Simulation summary

* reaction SiH4* + Cl* → SiH3* + HCl* on Co/Si-terminated CoSi(100) precovered with 8.5 Cl per nm², supercell area of 1.17 nm²: r2SCAN+rVV10//rev-vdW-DF2 (remark: the same calculation in rev-vdW-DF2 missed its lab check on clean surfaces' barriers; the barrier may be too high, as the path starts above the reactants' lowest state; the surface itself rearranges; the layer rearranges into a higher form than its reference, and a lower one may exist; the slab's lower magnetic state isn't used; it binds differently on the clean surface) transition-state energy relative to that on the clean surface, both referenced to the gas phase 3.85 eV